When Sr4N4ClF (space group #5) (same cell size and shape as Ba4N4ClF) is calculated with DFT (r2SCAN), the mean nearest-neighbour (NN) spacing is 2.086 Å and the average distance from the Sr site to its first coordination shell is 2.857 Å. When Zr5W4 (space group #139) (same cell size and shape as Nb5W4) is calculated with DFT (r2SCAN), the mean nearest-neighbour (NN) spacing is 2.710 Å and the average distance from the Zr site to its first coordination shell is 2.990 Å. When HfO2 (space group Pca21) (+1.12% shear strain between [010] and [001]) is calculated with hybrid DFT (HSE06), the mean nearest-neighbour (NN) spacing is 2.062 Å, the d_min(Hf–first shell) is 2.031 Å and the d_max from Hf to its first coordination shell is 2.257 Å. When Mg3Pd3P4 (space group #215) (same cell size and shape as Mg3Cu3P4) is calculated with DFT (r2SCAN), the mean nearest-neighbour (NN) spacing is 2.405 Å and the average of the 4 shortest interatomic distances from the Pd site is 2.331 Å. When CsTlIn2ICl3 (space group Pm) (on the lattice of RbTlIn2ICl3) is calculated with DFT-PBEsol, the mean nearest-neighbour (NN) spacing is 2.964 Å and the average of the 6 shortest interatomic distances from the Cs site is 3.442 Å. We ran hybrid DFT (HSE06) on tin disulfide (space group #227) ([001], [110] shear strain component = +1.2%) and found that its mean nearest-neighbour (NN) spacing is 2.563 Å, its d_min(S–first shell) is 2.560 Å and its d_max from S to its first coordination shell is 2.570 Å. We ran DFT (r2SCAN) on Cs4Hg2AsSb (space group #38) (same cell size and shape as Cs4Au2AsSb) and found that its mean nearest-neighbour (NN) spacing is 3.146 Å and its average of the 2 shortest interatomic distances from the Hg site is 2.719 Å. When ZnTi2O4 (space group #63) (same cell size and shape as ZnAl2O4) is calculated with DFT (r2SCAN), the mean nearest-neighbour (NN) spacing is 1.950 Å and the average of the 6 shortest interatomic distances from the Ti site is 1.966 Å. When Zn8Si (space group #139) (same cell size and shape as Cu8Si) is calculated with DFT (r2SCAN), the mean nearest-neighbour (NN) spacing is 2.522 Å and the average of the 12 shortest interatomic distances from the Zn site is 2.537 Å. When AgZn5 (space group #65) (ε = -2.25% along [010], all other strain components zero) is calculated with DFT (r2SCAN), the mean nearest-neighbour (NN) spacing is 2.677 Å, the d_min(Zn–first shell) is 2.653 Å and the d_max from Zn to its first coordination shell is 2.768 Å. We ran DFT (r2SCAN) on LiMoPO (space group Pmma) (+2.4% biaxial strain in the (100) plane, other dimensions held) and found that its mean nearest-neighbour (NN) spacing is 2.081 Å, its d_min(P–first shell) is 2.528 Å and its d_max from P to its first coordination shell is 2.712 Å. When Cr3Ni (space group #223) (biaxially strained by +1% in the (001) plane, cell otherwise fixed) is calculated with DFT (r2SCAN), the mean nearest-neighbour (NN) spacing is 2.298 Å, the d_min(Ni–first shell) is 2.493 Å and the d_max from Ni to its first coordination shell is 2.509 Å. When SnV2O6 (space group #15) (same cell size and shape as SnNb2O6) is calculated with DFT (r2SCAN), the mean nearest-neighbour (NN) spacing is 1.774 Å and the average of the 6 shortest interatomic distances from the V site is 1.987 Å. We ran r²SCAN+D3(BJ) on ordered GaSe0.75S0.25 (space group #8) ([010], [100] shear strain component = +1.5%) and found that its mean nearest-neighbour (NN) spacing is 2.405 Å, its d_min(S–first shell) is 2.344 Å and its d_max from S to its first coordination shell is 2.361 Å. We ran r²SCAN+D3(BJ) on NbSnS2Se2 (space group #164) (biaxially strained by +1% in the (0001) plane, cell otherwise fixed) and found that its mean nearest-neighbour (NN) spacing is 2.592 Å, its d_min(Se–first shell) is 2.623 Å and its d_max from Se to its first coordination shell is 2.623 Å. We ran DFT (r2SCAN) on ordered Sn0.75Ge0.25 (space group #122) (same cell size and shape as Sn3Pb) and found that its mean nearest-neighbour (NN) spacing is 2.999 Å and its average of the 6 shortest interatomic distances from the Ge site is 3.026 Å. When CrMoPt2Ni12 (space group #65) ([001], [010] shear strain component = +1.5%) is calculated with DFT-PBEsol, the mean nearest-neighbour (NN) spacing is 2.463 Å, the d_min(Cr–first shell) is 2.480 Å and the d_max from Cr to its first coordination shell is 2.563 Å. We ran DFT-PBEsol on PtNi7 (space group #187) (same cell size and shape as CoNi7) and found that its mean nearest-neighbour (NN) spacing is 2.421 Å and its average of the 12 shortest interatomic distances from the Pt site is 2.461 Å. When SrAuGe2 (space group Cmcm) (+2% biaxial strain in the (001) plane, other dimensions held) is calculated with DFT (r2SCAN), the mean nearest-neighbour (NN) spacing is 2.801 Å, the d_min(Ge–first shell) is 2.563 Å and the d_max from Ge to its first coordination shell is 2.728 Å. We ran DFT (r2SCAN) on CrTi3C2N2 (space group #187) (same cell size and shape as CrMo3C2N2) and found that its mean nearest-neighbour (NN) spacing is 2.108 Å and its average of the 6 shortest interatomic distances from the Ti site is 2.181 Å. When a sheet of TiS2 (+1% biaxial strain in its plane) is calculated with DFT (r2SCAN), the mean nearest-neighbour (NN) spacing is 2.432 Å, the thickness excluding van der Waals radii is 2.779 Å, the d_min(S–first shell) is 2.432 Å and the d_max from S to its first coordination shell is 2.432 Å. When WRu4NiAl2 (space group #166) (biaxially strained by +2.4% in the (10-10) plane, cell otherwise fixed) is calculated with DFT (r2SCAN), the mean nearest-neighbour (NN) spacing is 2.591 Å, the d_min(Ru–first shell) is 2.575 Å and the d_max from Ru to its first coordination shell is 3.044 Å. When Co2NiCu2Al5 (space group #8) (same cell size and shape as Ru2NiCu2Al5) is calculated with DFT (r2SCAN), the mean nearest-neighbour (NN) spacing is 2.465 Å and the average distance from the Co site to its first coordination shell is 2.577 Å. We ran DFT (r2SCAN) on TaVMo (space group Imma) (+2.4% shear strain between [010] and [001]) and found that its mean nearest-neighbour (NN) spacing is 2.691 Å, its d_min(Mo–first shell) is 2.542 Å and its d_max from Mo to its first coordination shell is 2.585 Å.